Relaxed structures from a DFT study of an N vacancy near the interface of pseudomorphic Al0.25Ga0.75N on GaN(0001)

They can include metastable forms and reference structures, such as a clean host or a free molecule. Learned potentials proposed many of the starting structures, and made any amorphous part.

A reaction's end (Al20Ga140H2N159, charge +1), relaxed in r2SCAN:
321
Lattice="12.7344 0 0 0 11.0283 0 0 0 25.7721" pbc="T T T"
N 0 1.84 0.716
N 3.183 1.838 0.669
N 6.367 1.84 0.715
N 9.551 1.838 0.671
N 1.59 4.595 0.716
N 4.777 4.594 0.715
N 7.958 4.594 0.715
N 11.144 4.594 0.716
N 0 7.352 0.671
N 3.184 7.355 0.714
N 6.368 7.353 0.669
N 9.551 7.354 0.716
N 1.593 10.109 0.714
N 4.774 10.109 0.714
N 7.961 10.108 0.717
N 11.141 10.109 0.717
Ga 1.597 0.922 1.338
Ga 4.771 0.922 1.337
Ga 7.965 0.922 1.339
Ga 11.137 0.923 1.34
Ga 3.184 3.671 1.338
Ga 6.368 3.676 1.349
Ga 9.551 3.67 1.34
Ga 1.587 6.437 1.338
Ga 4.782 6.437 1.336
Ga 7.954 6.437 1.339
Ga 11.148 6.436 1.339
Ga 0 9.185 1.338
Ga 3.184 9.192 1.348
Ga 6.367 9.185 1.339
Ga 0 3.676 1.351
Ga 9.551 9.191 1.352
N 1.596 0.923 3.294
N 4.779 0.923 3.293
N 7.966 0.923 3.296
N 11.145 0.923 3.298
N 0.004 3.679 3.304
N 3.189 3.677 3.295
N 6.374 3.678 3.301
N 9.556 3.676 3.297
N 1.594 6.438 3.295
N 4.783 6.438 3.292
N 7.962 6.437 3.295
N 11.148 6.436 3.296
N 0.003 9.193 3.295
N 3.187 9.196 3.3
N 6.372 9.191 3.295
N 9.555 9.193 3.304
Ga 0.004 1.84 3.929
Ga 3.188 1.839 3.927
Ga 6.372 1.84 3.928
Ga 9.555 1.841 3.934
Ga 1.598 4.599 3.926
Ga 4.782 4.6 3.922
Ga 7.966 4.599 3.928
Ga 11.146 4.599 3.929
Ga 0.002 7.357 3.928
Ga 3.191 7.357 3.923
Ga 6.373 7.356 3.931
Ga 9.555 7.354 3.93
Ga 1.595 10.113 3.928
Ga 4.781 10.113 3.927
Ga 7.963 10.113 3.93
Ga 11.147 10.113 3.931
N 0.007 1.843 5.89
N 3.191 1.838 5.883
N 6.376 1.842 5.886
N 9.559 1.843 5.893
N 1.603 4.603 5.887
N 4.79 4.603 5.878
N 7.971 4.6 5.888
N 11.151 4.6 5.89
N 0.004 7.361 5.885
N 3.197 7.363 5.879
N 6.378 7.358 5.887
N 9.56 7.357 5.889
N 1.598 10.116 5.887
N 4.785 10.115 5.885
N 7.967 10.114 5.888
N 11.149 10.116 5.891
Ga 1.599 0.924 6.517
Ga 4.785 0.923 6.516
Ga 7.966 0.923 6.52
Ga 11.15 0.924 6.521
Ga 0.01 3.682 6.513
Ga 3.203 3.678 6.498
Ga 6.379 3.681 6.514
Ga 9.56 3.681 6.52
Ga 4.785 6.44 6.511
Ga 7.968 6.438 6.519
Ga 11.15 6.439 6.517
Ga 1.602 6.45 6.499
Ga 0.007 9.198 6.519
Ga 3.192 9.2 6.515
Ga 6.375 9.196 6.518
Ga 9.558 9.194 6.521
N 1.598 0.928 8.482
N 4.785 0.927 8.475
N 7.969 0.923 8.479
N 11.153 0.927 8.486
N 0.021 3.688 8.485
N 3.216 3.676 8.451
N 6.386 3.681 8.475
N 9.567 3.681 8.484
N 4.788 6.443 8.469
N 7.972 6.439 8.478
N 11.154 6.437 8.481
N 1.607 6.464 8.453
N 0.009 9.199 8.48
N 3.192 9.208 8.477
N 6.376 9.197 8.476
N 9.56 9.194 8.484
Ga 1.642 4.625 9.036
Ga 0.01 1.844 9.101
Ga 3.195 1.845 9.1
Ga 6.377 1.843 9.107
Ga 9.556 1.841 9.111
Ga 4.797 4.606 9.095
Ga 7.973 4.603 9.108
Ga 11.153 4.603 9.099
Ga 0.011 7.361 9.102
Ga 3.202 7.369 9.097
Ga 6.38 7.36 9.105
Ga 9.561 7.355 9.113
Ga 1.599 10.119 9.112
Ga 4.788 10.12 9.107
Ga 7.966 10.114 9.111
Ga 11.151 10.114 9.111
N 1.684 4.651 10.974
N 3.185 1.847 11.063
N 6.373 1.84 11.068
N 9.554 1.838 11.07
N 0.004 1.869 11.098
N 4.805 4.61 11.055
N 7.983 4.6 11.067
N 11.173 4.588 11.094
N 9.569 7.342 11.077
N 0.008 7.356 11.065
N 3.208 7.378 11.057
N 6.384 7.359 11.062
N 1.589 10.129 11.078
N 4.788 10.123 11.067
N 7.966 10.11 11.071
N 11.152 10.117 11.072
Ga 0.102 3.738 11.523
Ga 1.595 0.937 11.712
Ga 4.779 0.928 11.704
Ga 7.958 0.916 11.707
Ga 11.136 0.922 11.71
Ga 3.223 3.687 11.673
Ga 6.385 3.679 11.687
Ga 9.557 3.668 11.707
Ga 4.792 6.446 11.696
Ga 7.966 6.435 11.706
Ga 11.16 6.43 11.712
Ga 1.621 6.467 11.674
Ga 0.003 9.194 11.707
Ga 3.193 9.213 11.689
Ga 6.372 9.193 11.705
Ga 9.556 9.187 11.693
H 0.602 4.054 13.139
N 3.223 3.643 13.643
N 6.354 3.666 13.636
N 1.59 6.501 13.644
N 3.176 9.223 13.639
N 9.536 9.151 13.643
N 4.72 0.942 13.666
N 7.964 0.918 13.67
N 11.052 0.873 13.669
N 1.565 0.983 13.682
N 9.482 3.615 13.667
N 7.921 6.439 13.67
N 11.192 6.378 13.684
N 4.808 6.46 13.661
N 12.722 9.139 13.671
N 6.356 9.153 13.667
H 12.031 3.259 14.176
Ga 1.731 4.684 14.242
Al 3.167 1.848 14.277
Ga 6.347 1.831 14.287
Al 9.511 1.811 14.285
Ga 4.797 4.606 14.284
Ga 7.912 4.59 14.294
Al 0.004 7.336 14.279
Ga 9.539 7.327 14.295
Ga 3.208 7.392 14.283
Al 6.365 7.356 14.274
Ga 1.576 10.107 14.291
Ga 4.773 10.12 14.289
Ga 7.947 10.092 14.289
Ga 11.113 10.055 14.296
Ga 12.634 1.686 14.388
Ga 10.971 4.581 14.386
N 3.165 1.831 16.165
N 9.535 1.827 16.175
N 6.351 1.868 16.241
N 1.52 4.556 16.167
N 4.787 4.573 16.237
N 7.906 4.568 16.248
N 6.357 7.346 16.166
N 12.72 7.342 16.167
N 3.172 7.381 16.236
N 9.539 7.375 16.245
N 1.611 10.084 16.241
N 4.733 10.086 16.242
N 7.979 10.081 16.243
N 11.095 10.073 16.249
N 12.715 1.833 16.297
N 11.132 4.578 16.295
Ga 3.166 3.658 16.84
Al 12.706 3.658 16.844
Ga 1.57 6.431 16.84
Al 3.174 9.184 16.849
Ga 1.599 0.903 16.876
Ga 4.757 0.916 16.853
Ga 7.943 0.91 16.857
Ga 11.097 0.893 16.888
Ga 9.507 3.647 16.887
Al 6.345 3.667 16.852
Ga 4.772 6.433 16.852
Ga 7.937 6.428 16.859
Ga 11.134 6.445 16.877
Ga 6.354 9.176 16.854
Al 9.533 9.177 16.855
Ga 12.724 9.175 16.858
N 6.351 3.669 18.738
N 12.724 3.67 18.728
N 3.171 9.183 18.735
N 9.538 9.181 18.741
N 1.616 0.929 18.818
N 4.729 0.933 18.805
N 7.978 0.93 18.808
N 11.091 0.926 18.826
N 3.164 3.635 18.79
N 9.532 3.627 18.825
N 1.548 6.439 18.79
N 4.797 6.446 18.802
N 7.914 6.445 18.809
N 11.165 6.449 18.819
N 6.355 9.146 18.806
N 12.725 9.144 18.808
Al 3.174 1.834 19.416
Ga 6.354 1.838 19.419
Al 9.533 1.827 19.431
Ga 12.723 1.837 19.419
Ga 1.572 4.584 19.418
Ga 4.766 4.587 19.413
Ga 7.934 4.587 19.426
Ga 11.137 4.584 19.42
Al 6.356 7.347 19.416
Al 12.727 7.345 19.417
Ga 3.173 7.351 19.412
Ga 9.536 7.353 19.426
Ga 1.589 10.096 19.424
Ga 4.758 10.1 19.416
Ga 7.952 10.098 19.42
Ga 11.125 10.091 19.427
N 3.176 1.837 21.299
N 9.541 1.832 21.311
N 6.359 7.348 21.3
N 12.73 7.346 21.3
N 6.358 1.871 21.371
N 12.726 1.872 21.37
N 1.55 4.571 21.368
N 4.798 4.571 21.366
N 7.916 4.572 21.375
N 11.168 4.57 21.371
N 3.174 7.385 21.365
N 9.542 7.385 21.376
N 1.617 10.085 21.373
N 4.734 10.086 21.369
N 7.984 10.085 21.372
N 11.102 10.082 21.376
Ga 1.591 0.92 21.978
Ga 4.76 0.919 21.979
Ga 7.955 0.917 21.984
Ga 11.128 0.917 21.982
Ga 3.175 3.665 21.98
Al 6.357 3.671 21.98
Ga 9.542 3.664 21.982
Al 12.726 3.671 21.981
Ga 1.579 6.432 21.98
Ga 4.774 6.433 21.977
Ga 7.943 6.433 21.982
Ga 11.143 6.432 21.98
Al 3.177 9.185 21.978
Ga 6.359 9.178 21.979
Al 9.542 9.185 21.983
Ga 12.728 9.176 21.983
N 1.623 0.937 23.931
N 4.736 0.937 23.931
N 7.989 0.937 23.935
N 11.104 0.936 23.934
N 3.179 3.634 23.931
N 9.546 3.634 23.934
N 6.362 3.674 23.869
N 12.73 3.674 23.869
N 1.553 6.45 23.932
N 4.806 6.451 23.93
N 7.92 6.451 23.934
N 11.174 6.451 23.932
N 6.363 9.148 23.931
N 12.73 9.147 23.934
N 3.179 9.187 23.868
N 9.546 9.188 23.872
Al 3.18 1.836 24.544
Ga 6.363 1.84 24.537
Al 9.547 1.836 24.546
Ga 12.731 1.84 24.537
Ga 1.584 4.591 24.537
Ga 4.775 4.591 24.536
Ga 7.951 4.591 24.537
Ga 11.143 4.591 24.537
Al 12.731 7.35 24.546
Ga 3.18 7.354 24.536
Al 6.363 7.351 24.544
Ga 9.547 7.354 24.537
Ga 1.592 10.105 24.535
Ga 4.768 10.105 24.535
Ga 7.958 10.105 24.538
Ga 11.135 10.105 24.538

A reaction's end (Al20Ga140H2N159, charge +1), relaxed in HSE06:
321
Lattice="12.7344 0 0 0 11.0283 0 0 0 25.7721" pbc="T T T"
N 0 1.841 0.717
N 3.184 1.839 0.672
N 6.367 1.841 0.714
N 9.551 1.839 0.673
N 1.59 4.594 0.717
N 4.777 4.595 0.715
N 7.957 4.595 0.716
N 11.145 4.594 0.717
N 0 7.352 0.673
N 3.184 7.355 0.715
N 6.367 7.354 0.67
N 9.55 7.355 0.716
N 1.595 10.109 0.716
N 4.774 10.108 0.714
N 7.96 10.109 0.715
N 11.14 10.109 0.716
Ga 1.597 0.922 1.335
Ga 4.772 0.922 1.334
Ga 7.963 0.922 1.334
Ga 11.138 0.923 1.335
Ga 0 3.677 1.35
Ga 3.184 3.672 1.335
Ga 6.367 3.676 1.347
Ga 9.55 3.672 1.335
Ga 1.588 6.436 1.335
Ga 4.781 6.437 1.334
Ga 7.953 6.437 1.334
Ga 11.146 6.437 1.335
Ga 0 9.186 1.332
Ga 3.185 9.191 1.347
Ga 6.367 9.185 1.336
Ga 9.55 9.191 1.347
N 1.594 0.921 3.295
N 4.776 0.92 3.292
N 7.96 0.92 3.292
N 11.142 0.921 3.296
N 0 3.677 3.306
N 3.184 3.676 3.295
N 6.367 3.676 3.3
N 9.551 3.676 3.296
N 1.592 6.435 3.295
N 4.779 6.436 3.293
N 7.955 6.436 3.292
N 11.143 6.435 3.296
N 0.001 9.19 3.29
N 3.186 9.191 3.3
N 6.368 9.189 3.294
N 9.55 9.192 3.3
Ga 0.001 1.837 3.925
Ga 3.188 1.838 3.923
Ga 6.368 1.838 3.926
Ga 9.549 1.838 3.923
Ga 1.594 4.597 3.925
Ga 4.777 4.598 3.923
Ga 7.957 4.598 3.922
Ga 11.141 4.597 3.925
Ga 0.001 7.355 3.922
Ga 3.187 7.353 3.923
Ga 6.367 7.354 3.93
Ga 9.547 7.354 3.921
Ga 1.593 10.108 3.92
Ga 4.778 10.111 3.926
Ga 7.957 10.111 3.926
Ga 11.143 10.108 3.921
N 0.002 1.838 5.892
N 3.192 1.838 5.88
N 6.369 1.84 5.886
N 9.548 1.838 5.881
N 1.594 4.597 5.892
N 4.779 4.599 5.883
N 7.956 4.599 5.882
N 11.142 4.598 5.892
N 0.003 7.358 5.879
N 3.189 7.354 5.882
N 6.367 7.354 5.889
N 9.546 7.356 5.88
N 1.595 10.105 5.879
N 4.778 10.111 5.886
N 7.958 10.112 5.886
N 11.143 10.106 5.881
Ga 1.605 0.912 6.496
Ga 4.781 0.918 6.516
Ga 7.958 0.92 6.518
Ga 11.135 0.914 6.499
Ga 0.001 3.678 6.509
Ga 3.194 3.674 6.502
Ga 6.367 3.677 6.516
Ga 9.541 3.674 6.5
Ga 1.595 6.444 6.502
Ga 4.777 6.434 6.518
Ga 7.958 6.436 6.515
Ga 11.14 6.448 6.496
Ga 0.002 9.194 6.512
Ga 3.189 9.19 6.515
Ga 6.368 9.192 6.519
Ga 9.548 9.193 6.514
N 1.614 0.905 8.453
N 4.782 0.919 8.477
N 7.962 0.923 8.479
N 11.132 0.91 8.46
N 0 3.678 8.505
N 3.198 3.672 8.464
N 6.366 3.676 8.48
N 9.535 3.674 8.46
N 1.595 6.448 8.464
N 4.776 6.432 8.479
N 7.959 6.435 8.477
N 11.139 6.46 8.453
N 0.003 9.195 8.474
N 3.19 9.189 8.479
N 6.37 9.192 8.479
N 9.548 9.195 8.478
Ga 0.01 1.786 9.031
Ga 1.632 4.618 9.046
Ga 11.101 4.63 9.031
Ga 3.193 1.835 9.102
Ga 6.371 1.838 9.113
Ga 9.552 1.84 9.104
Ga 4.781 4.597 9.113
Ga 7.951 4.6 9.107
Ga 0.001 7.359 9.1
Ga 3.19 7.355 9.112
Ga 6.367 7.356 9.11
Ga 9.543 7.361 9.107
Ga 1.6 10.102 9.106
Ga 4.781 10.111 9.112
Ga 7.957 10.114 9.112
Ga 11.142 10.104 9.105
N 0.024 1.795 11.002
N 1.613 4.606 11.043
N 11.115 4.637 11.001
N 3.189 1.838 11.061
N 6.373 1.838 11.074
N 9.566 1.848 11.07
N 4.766 4.595 11.075
N 7.956 4.603 11.072
N 3.178 7.343 11.074
N 0.002 7.353 11.06
N 6.364 7.355 11.068
N 9.548 7.356 11.071
N 1.595 10.107 11.07
N 4.778 10.11 11.073
N 7.96 10.117 11.074
N 11.15 10.108 11.07
Ga 12.73 3.675 11.236
Ga 1.612 0.913 11.696
Ga 4.781 0.918 11.71
Ga 7.967 0.926 11.711
Ga 11.152 0.905 11.7
Ga 3.187 3.664 11.719
Ga 6.362 3.677 11.702
Ga 9.538 3.693 11.699
Ga 1.584 6.44 11.719
Ga 4.776 6.434 11.712
Ga 7.952 6.442 11.71
Ga 11.144 6.452 11.696
Ga 0.006 9.188 11.708
Ga 3.188 9.185 11.699
Ga 6.369 9.191 11.711
Ga 9.549 9.196 11.698
H 11.372 2.895 12.579
H 11.925 3.213 13.01
N 3.181 9.176 13.648
N 9.557 9.2 13.648
N 1.627 0.937 13.665
N 4.746 0.936 13.671
N 8.006 0.949 13.673
N 11.152 0.948 13.687
N 3.144 3.64 13.674
N 6.359 3.679 13.651
N 9.571 3.671 13.687
N 1.54 6.412 13.674
N 4.8 6.448 13.671
N 7.926 6.457 13.672
N 11.174 6.452 13.665
N 0.003 9.149 13.671
N 6.37 9.16 13.672
Al 3.19 1.84 14.282
Ga 6.37 1.841 14.293
Al 9.563 1.847 14.29
Ga 1.475 4.523 14.301
Ga 4.753 4.595 14.294
Ga 7.941 4.605 14.301
Al 0.005 7.348 14.284
Ga 3.172 7.329 14.294
Al 6.36 7.356 14.278
Ga 9.536 7.369 14.296
Ga 1.6 10.089 14.296
Ga 4.772 10.104 14.292
Ga 7.961 10.116 14.293
Ga 11.149 10.101 14.303
Ga 0.049 1.778 14.387
Ga 11.099 4.669 14.39
N 3.182 1.835 16.173
N 9.555 1.841 16.178
N 6.367 1.873 16.246
N 4.798 4.575 16.245
N 3.177 7.382 16.245
N 6.364 7.351 16.171
N 9.549 7.388 16.247
N 12.731 7.352 16.175
N 1.622 10.091 16.247
N 4.743 10.09 16.245
N 7.989 10.094 16.246
N 0.004 1.864 16.297
N 1.553 4.573 16.265
N 7.924 4.579 16.251
N 11.165 4.586 16.296
N 11.113 10.091 16.253
Ga 1.621 0.911 16.884
Ga 4.771 0.921 16.856
Ga 7.963 0.923 16.858
Ga 11.121 0.913 16.88
Al 0.003 3.679 16.877
Ga 3.18 3.666 16.859
Al 6.359 3.676 16.852
Ga 9.531 3.662 16.88
Ga 1.583 6.434 16.86
Ga 4.779 6.435 16.855
Ga 7.946 6.44 16.861
Ga 11.148 6.462 16.886
Ga 0.002 9.182 16.864
Al 3.185 9.184 16.851
Ga 6.365 9.181 16.855
Al 9.546 9.192 16.855
N 6.364 3.676 18.74
N 3.182 9.188 18.74
N 9.549 9.19 18.742
N 1.626 0.934 18.825
N 4.742 0.937 18.809
N 7.99 0.938 18.81
N 11.107 0.935 18.823
N 3.181 3.637 18.812
N 9.546 3.638 18.823
N 12.73 3.674 18.758
N 1.556 6.451 18.813
N 4.806 6.451 18.808
N 7.925 6.452 18.811
N 11.172 6.456 18.826
N -0.001 9.152 18.814
N 6.366 9.153 18.808
Ga -0.001 1.843 19.43
Al 3.187 1.839 19.424
Ga 6.365 1.846 19.419
Al 9.546 1.836 19.427
Ga 1.585 4.591 19.424
Ga 4.779 4.591 19.419
Ga 7.945 4.593 19.424
Ga 11.145 4.592 19.43
Al 0.002 7.353 19.426
Ga 3.183 7.359 19.419
Al 6.364 7.353 19.416
Ga 9.544 7.363 19.427
Ga 1.6 10.1 19.427
Ga 4.767 10.104 19.418
Ga 7.963 10.105 19.419
Ga 11.134 10.101 19.427
N 3.184 1.838 21.308
N 9.549 1.838 21.31
N 0 7.353 21.31
N 6.366 7.352 21.303
N -0.001 1.874 21.38
N 6.366 1.875 21.373
N 1.559 4.576 21.377
N 4.806 4.577 21.373
N 7.924 4.577 21.376
N 11.172 4.577 21.38
N 3.183 7.389 21.373
N 9.548 7.39 21.378
N 1.623 10.089 21.378
N 4.742 10.09 21.372
N 7.99 10.091 21.373
N 11.109 10.089 21.378
Ga 1.6 0.923 21.982
Ga 4.768 0.923 21.98
Ga 7.964 0.923 21.981
Ga 11.133 0.923 21.984
Al -0.001 3.676 21.983
Ga 3.183 3.668 21.981
Al 6.365 3.676 21.98
Ga 9.548 3.668 21.983
Ga 1.584 6.437 21.982
Ga 4.782 6.438 21.978
Ga 7.948 6.438 21.981
Ga 11.149 6.439 21.983
Ga -0.001 9.181 21.984
Al 3.184 9.189 21.981
Ga 6.366 9.181 21.978
Al 9.548 9.191 21.983
N 1.626 0.939 23.936
N 4.741 0.939 23.933
N 7.992 0.939 23.934
N 11.108 0.939 23.936
N 3.183 3.637 23.935
N 9.549 3.637 23.936
N -0.001 3.676 23.874
N 6.366 3.676 23.871
N 1.557 6.453 23.935
N 4.809 6.453 23.933
N 7.923 6.453 23.934
N 11.176 6.454 23.936
N -0.001 9.151 23.937
N 3.184 9.19 23.872
N 6.366 9.151 23.932
N 9.55 9.191 23.873
Ga 0 1.843 24.537
Al 3.184 1.838 24.545
Ga 6.366 1.843 24.535
Al 9.55 1.838 24.546
Ga 1.587 4.593 24.536
Ga 4.779 4.593 24.535
Ga 7.953 4.593 24.535
Ga 11.146 4.593 24.537
Al 0 7.352 24.546
Ga 3.184 7.357 24.535
Al 6.366 7.353 24.543
Ga 9.55 7.358 24.536
Ga 1.597 10.107 24.535
Ga 4.771 10.107 24.534
Ga 7.962 10.107 24.535
Ga 11.137 10.107 24.536

A reaction's end (Al20Ga140H2N159, charge +1), relaxed in HSE06:
321
Lattice="12.7344 0 0 0 11.0283 0 0 0 25.7721" pbc="T T T"
N -0.001 1.841 0.716
N 3.182 1.839 0.672
N 6.366 1.841 0.715
N 9.55 1.839 0.67
N 1.589 4.595 0.716
N 4.776 4.595 0.715
N 7.956 4.595 0.715
N 11.143 4.595 0.716
N -0.001 7.353 0.672
N 3.182 7.355 0.716
N 6.365 7.353 0.67
N 9.55 7.356 0.714
N 1.593 10.109 0.717
N 4.772 10.109 0.717
N 7.959 10.109 0.714
N 11.14 10.109 0.714
Ga 1.595 0.923 1.338
Ga 4.769 0.923 1.338
Ga 7.962 0.923 1.335
Ga 11.137 0.923 1.336
Ga 3.182 3.671 1.338
Ga 6.365 3.677 1.349
Ga 9.549 3.672 1.336
Ga 1.586 6.437 1.337
Ga 4.778 6.437 1.337
Ga 7.952 6.438 1.334
Ga 11.146 6.437 1.337
Ga 6.366 9.186 1.337
Ga 9.549 9.193 1.348
Ga 12.733 9.187 1.336
Ga 12.733 3.677 1.351
Ga 3.182 9.191 1.351
N 1.588 0.924 3.297
N 4.767 0.923 3.296
N 7.954 0.923 3.293
N 11.137 0.923 3.294
N 3.177 3.677 3.296
N 6.359 3.679 3.301
N 9.544 3.677 3.294
N 12.729 3.68 3.305
N 1.585 6.437 3.295
N 4.771 6.437 3.295
N 7.95 6.439 3.291
N 11.139 6.439 3.295
N 3.178 9.194 3.304
N 6.361 9.192 3.294
N 9.545 9.196 3.3
N 12.73 9.193 3.295
Ga 3.178 1.841 3.933
Ga 6.361 1.84 3.926
Ga 9.545 1.839 3.926
Ga 12.729 1.84 3.928
Ga 1.587 4.599 3.928
Ga 4.767 4.599 3.927
Ga 7.951 4.601 3.921
Ga 11.135 4.6 3.925
Ga 3.178 7.355 3.928
Ga 6.36 7.356 3.929
Ga 9.542 7.357 3.921
Ga 12.731 7.358 3.927
Ga 1.586 10.114 3.929
Ga 4.77 10.113 3.929
Ga 7.952 10.114 3.926
Ga 11.138 10.114 3.926
N 3.175 1.844 5.893
N 6.357 1.843 5.886
N 9.542 1.839 5.883
N 12.726 1.844 5.891
N 1.582 4.601 5.89
N 4.762 4.601 5.888
N 7.943 4.603 5.878
N 11.13 4.603 5.887
N 3.174 7.357 5.889
N 6.355 7.359 5.887
N 9.537 7.363 5.879
N 12.729 7.362 5.885
N 1.584 10.116 5.891
N 4.766 10.115 5.888
N 7.948 10.116 5.885
N 11.136 10.116 5.887
Ga 1.583 0.924 6.52
Ga 4.767 0.923 6.519
Ga 7.948 0.924 6.515
Ga 11.133 0.925 6.516
Ga 3.173 3.682 6.518
Ga 6.354 3.681 6.513
Ga 9.53 3.679 6.497
Ga 12.723 3.683 6.512
Ga 1.583 6.44 6.516
Ga 4.765 6.439 6.518
Ga 7.947 6.441 6.51
Ga 11.131 6.451 6.498
Ga 3.175 9.195 6.52
Ga 6.358 9.196 6.517
Ga 9.541 9.2 6.514
Ga 12.726 9.199 6.518
N 1.58 0.927 8.486
N 4.764 0.924 8.48
N 7.947 0.927 8.476
N 11.134 0.929 8.482
N 3.167 3.682 8.484
N 6.347 3.681 8.475
N 9.516 3.677 8.452
N 12.712 3.689 8.486
N 1.579 6.439 8.481
N 4.761 6.439 8.479
N 7.945 6.443 8.47
N 11.126 6.465 8.453
N 3.172 9.194 8.484
N 6.356 9.198 8.477
N 9.54 9.208 8.478
N 12.724 9.2 8.481
Ga 11.09 4.626 9.035
Ga 3.176 1.842 9.11
Ga 6.356 1.843 9.107
Ga 9.537 1.846 9.1
Ga 12.723 1.843 9.099
Ga 1.581 4.604 9.097
Ga 4.76 4.603 9.107
Ga 7.936 4.606 9.095
Ga 3.172 7.356 9.113
Ga 6.353 7.361 9.104
Ga 9.531 7.37 9.097
Ga 12.722 7.362 9.101
Ga 1.582 10.114 9.111
Ga 4.767 10.114 9.111
Ga 7.944 10.12 9.107
Ga 11.134 10.119 9.112
N 11.05 4.652 10.974
N 3.179 1.839 11.072
N 6.36 1.84 11.069
N 9.549 1.848 11.065
N 12.728 1.868 11.097
N 1.561 4.59 11.093
N 4.751 4.6 11.069
N 7.929 4.611 11.057
N 3.164 7.343 11.079
N 6.35 7.36 11.063
N 9.525 7.378 11.059
N 12.725 7.356 11.067
N 1.581 10.118 11.073
N 4.768 10.111 11.072
N 7.945 10.124 11.069
N 11.144 10.13 11.08
Ga 12.632 3.737 11.511
Ga 1.597 0.923 11.709
Ga 4.774 0.918 11.708
Ga 7.954 0.929 11.705
Ga 11.138 0.938 11.712
Ga 3.176 3.668 11.707
Ga 6.348 3.68 11.687
Ga 9.51 3.687 11.673
Ga 1.573 6.431 11.713
Ga 4.768 6.436 11.706
Ga 7.94 6.447 11.696
Ga 11.113 6.467 11.675
Ga 3.177 9.188 11.693
Ga 6.361 9.194 11.705
Ga 9.539 9.213 11.689
Ga 12.73 9.194 11.708
H 12.134 4.052 13.137
N 9.51 3.645 13.644
N 6.378 3.666 13.637
N 11.142 6.5 13.646
N 3.197 9.153 13.644
N 9.556 9.222 13.641
N 1.677 0.875 13.671
N 4.768 0.919 13.672
N 8.011 0.942 13.668
N 11.168 0.982 13.685
N 3.249 3.619 13.669
N 1.542 6.38 13.686
N 4.81 6.44 13.671
N 7.926 6.459 13.663
N 0.01 9.141 13.673
N 6.377 9.155 13.669
H 0.694 3.265 14.191
Ga 11 4.685 14.244
Al 3.22 1.813 14.286
Ga 6.384 1.833 14.288
Al 9.565 1.848 14.277
Ga 4.822 4.59 14.295
Ga 7.934 4.605 14.285
Ga 3.195 7.331 14.296
Al 12.729 7.337 14.28
Al 6.367 7.356 14.274
Ga 9.525 7.394 14.285
Ga 1.622 10.056 14.298
Ga 4.784 10.093 14.291
Ga 7.961 10.12 14.29
Ga 11.154 10.105 14.293
Ga 0.097 1.682 14.394
Ga 1.766 4.587 14.393
N 3.198 1.829 16.178
N 9.568 1.831 16.167
N 6.382 1.868 16.243
N 4.827 4.569 16.25
N 7.947 4.574 16.238
N 11.213 4.557 16.169
N 0.013 7.342 16.169
N 6.376 7.346 16.168
N 3.194 7.375 16.247
N 9.561 7.38 16.238
N 4.755 10.082 16.245
N 8 10.088 16.244
N 11.123 10.084 16.243
N 0.018 1.832 16.302
N 1.603 4.58 16.3
N 1.637 10.075 16.251
Al 0.028 3.659 16.844
Ga 9.567 3.657 16.841
Ga 11.164 6.432 16.841
Al 9.558 9.184 16.849
Ga 1.637 0.894 16.891
Ga 4.789 0.911 16.858
Ga 7.977 0.918 16.854
Ga 11.132 0.904 16.878
Ga 3.226 3.647 16.89
Al 6.388 3.668 16.854
Ga 1.598 6.447 16.88
Ga 4.798 6.43 16.86
Ga 7.96 6.434 16.852
Ga 0.009 9.174 16.859
Al 3.2 9.178 16.856
Ga 6.379 9.175 16.855
N 0.009 3.67 18.73
N 6.382 3.67 18.74
N 3.195 9.182 18.743
N 9.561 9.183 18.737
N 1.641 0.926 18.829
N 4.756 0.93 18.81
N 8.004 0.933 18.806
N 11.117 0.928 18.82
N 3.201 3.628 18.828
N 9.569 3.636 18.791
N 1.569 6.449 18.822
N 4.818 6.445 18.811
N 7.936 6.446 18.803
N 11.185 6.439 18.791
N 0.008 9.145 18.809
N 6.378 9.147 18.807
Ga 0.01 1.839 19.42
Al 3.201 1.827 19.432
Ga 6.38 1.84 19.42
Al 9.559 1.835 19.417
Ga 1.595 4.584 19.42
Ga 4.8 4.587 19.427
Ga 7.966 4.587 19.413
Ga 11.162 4.584 19.419
Al 0.006 7.345 19.418
Al 6.378 7.348 19.416
Ga 3.197 7.355 19.427
Ga 9.56 7.353 19.412
Ga 1.609 10.091 19.428
Ga 4.78 10.098 19.421
Ga 7.976 10.1 19.417
Ga 11.143 10.095 19.425
N 3.193 1.832 21.313
N 9.557 1.837 21.301
N 0.004 7.347 21.302
N 6.375 7.348 21.302
N 0.007 1.872 21.371
N 6.375 1.871 21.372
N 1.566 4.571 21.372
N 4.817 4.573 21.377
N 7.936 4.572 21.367
N 11.182 4.572 21.369
N 3.191 7.385 21.377
N 9.559 7.385 21.366
N 1.63 10.084 21.378
N 4.75 10.086 21.373
N 7.999 10.087 21.37
N 11.117 10.086 21.375
Ga 1.606 0.918 21.982
Ga 4.777 0.918 21.984
Ga 7.974 0.92 21.979
Ga 11.141 0.921 21.978
Al 0.007 3.672 21.981
Ga 3.191 3.664 21.982
Al 6.376 3.672 21.98
Ga 9.558 3.664 21.98
Ga 1.589 6.433 21.98
Ga 4.791 6.435 21.982
Ga 7.959 6.434 21.976
Ga 11.155 6.433 21.98
Ga 0.005 9.176 21.983
Al 3.191 9.186 21.984
Ga 6.374 9.178 21.979
Al 9.556 9.185 21.979
N 1.628 0.937 23.934
N 4.745 0.937 23.935
N 7.997 0.937 23.932
N 11.111 0.938 23.931
N 3.186 3.635 23.934
N 9.554 3.636 23.932
N 0.003 3.675 23.871
N 6.371 3.674 23.87
N 1.56 6.451 23.933
N 4.813 6.452 23.934
N 7.928 6.451 23.93
N 11.179 6.451 23.932
N 0.002 9.148 23.934
N 6.37 9.149 23.932
N 3.187 9.189 23.873
N 9.553 9.188 23.869
Ga 0.002 1.842 24.536
Al 3.186 1.837 24.546
Ga 6.371 1.842 24.536
Al 9.553 1.837 24.544
Ga 1.59 4.591 24.537
Ga 4.783 4.591 24.536
Ga 7.957 4.591 24.535
Ga 11.15 4.591 24.537
Al 0.002 7.35 24.546
Ga 3.186 7.356 24.537
Al 6.37 7.351 24.544
Ga 9.553 7.356 24.535
Ga 1.599 10.105 24.537
Ga 4.774 10.105 24.538
Ga 7.966 10.105 24.535
Ga 11.14 10.105 24.535
